A film, in (10-10) orientation, of Ti4Ir3 (≈13-Å-thick layer) was studied in HSE, where its work function Φ equals 3.72 eV.